DFT results

- SrAgZn2In [Imm2], (100) surface, 8.6 Å film: WC calculated band gap E_g 0.00 eV
- φ-Mn3Al10: r2SCAN+rVV10 total spin moment per cell 10.65 Bohr magnetons, maximum local spin moment 2.090 Bohr magnetons
- La4H11F [Cm]: PET-MAD-S 1.6 (machine-learned potential) bulk modulus B 63 GPa
- Cd2Zn2S3Se [P3m1, No. 156]: DFT (r2SCAN) calculated band gap E_g 1.69 eV
- Nb2MoRu [P4/mmm, No. 123], neutral Mo-site vacancy (VMo), calculated in a cell of 32 atoms: hybrid DFT (HSE06) average DOS within approximately ±0.4 eV of the Fermi level 0.352 states/eV per atom
- Al5GaN5P [R3, No. 146]: PET-OMat-S+D3(BJ) (machine-learned potential) bulk modulus B 164 GPa
- Pb2Sn2STe3 [C2/m, No. 12]: PET-MAD-S 1.6 (machine-learned potential) atomic volume 31.7 A^3/atom
- ScAuAg, (100)-oriented film, ~9 Å thick: HISS+SOC calculated band gap E_g 0.00 eV
- MgCdZn4O6 [P3, No. 143], neutral Mg-on-Zn antisite (MgZn) (site 1 of 2), 36 atoms per supercell, pure elements as reference: MACE-MPA-0 (machine-learned potential) formation enthalpy -2.41 eV
- Cu4Zn2Si2Te7Se [P1, No. 1]: hybrid DFT (HSE06) calculated band gap E_g 0.72 eV
- CuV2F12, substitutional O impurity at the F site (O_F) (site 6 of 6) in a sheet, 8.33% O doping: hybrid DFT (HSE06) calculated largest spacing between adjacent energy levels near the Fermi level 2.285 eV, calculated energy gap between occupied and unoccupied states 2.285 eV, total spin moment per cell 2 Bohr magnetons, maximum local spin moment 1.238 Bohr magnetons
- V5Sb4 [I4/m, No. 87]: PBEsol+DMFT long-time d-shell moment in the paramagnet (maximum over sites) 0.401 Bohr magnetons, maximum equal-time d-shell moment 2.001 Bohr magnetons, quasiparticle mass enhancement 1.480
- La2RuPd [Fm-3m], (110) surface, 5.0 Å film: hybrid DFT (HSE06) work function φ 2.60 eV
- AgCo4MnTe7Se [R3m]: MACE-MPA-0 (machine-learned potential) polycrystalline shear wave velocity 1.871 km s⁻¹, θ_D from elastic constants 220.3 K
- Pt5PdSe12 [C2/m, No. 12], substitutional As impurity at the Se site (AsSe) (site 4 of 4), substitution level 1/24: vdW-DF (remark: doubtful: it includes the strain energy of another functional's geometry) ΔE_sub 0.54 eV
- In8PAs3Sb4 [Cm, No. 8], substitutional Te impurity at the Sb site (TeSb) (site 2 of 4), substitution level 1/12: DFT-PBEsol (remark: doubtful) ΔE_sub -0.16 eV
- GaAl3As2Sb2 [P-4m2, No. 115]: hybrid DFT (HSE06) calculated largest spacing between adjacent energy levels near the Fermi level 1.543 eV, calculated energy gap between occupied and unoccupied states 1.543 eV
- Li2BrI [I-42d], (110) surface, 6.4 Å film: hybrid DFT (HSE06) EA 1.70 eV
- delafossite CuAlO2 [R-3m, No. 166], (11-20)-oriented surface, thickness t = 5.7 Å: DFT (r2SCAN) calculated minimum direct band gap 1.869 eV
- L12 Pt3In [Pm-3m, No. 221], substitutional Sn impurity at the Pt site (SnPt), substitution level 1/24: r2SCAN+rVV10+SOC (remark: doubtful) ΔE_sub -0.44 eV
- SrSnO3 [Imma, No. 74], substitutional Hf impurity at the Sr site (HfSr), substitution level 1/8: AM05 (remark: doubtful: it includes the strain energy of another functional's geometry) ΔE_sub 1.39 eV
- Nb5Te4 [I4/m, No. 87], (110)-oriented surface, thickness t = 21.8 Å: HSEsol work function φ 3.98 eV
- SrPtGa [P-6m2, No. 187], (11-20)-oriented surface, thickness t = 8.6 Å: DFT (r2SCAN) calculated band gap E_g 0.00 eV
- ZrS [P4/nmm, No. 129], (100)-oriented surface, thickness t = 12.5 Å: MS1 work function φ 3.10 eV